Simulation summary

PBEsol gives orthorhombic Ti<sub>2</sub>W<sub>5</sub> (space group #69) (ε_[001] = +0.75%, uniaxial) a volume of 16 Å3/atom.
PBEsol predicts that SiGe7 (space group Cm) (at 2 GPa) has an electronic density of states near the Fermi level (within about 0.2 eV) of 0.019 states/eV per atom.
SevenNet-0 (machine-learned potential) gives TaNb5C6 (space group P-6) (-1% biaxial strain in the (0001) plane) a volume of 12 Å3/atom.
GFN1-xTB (tight binding) predicts that monoclinic SnGe<sub>2</sub>Si (space group #8) (R3m ordering, 25% unlike pairs) has a volume of 26 Å3/atom.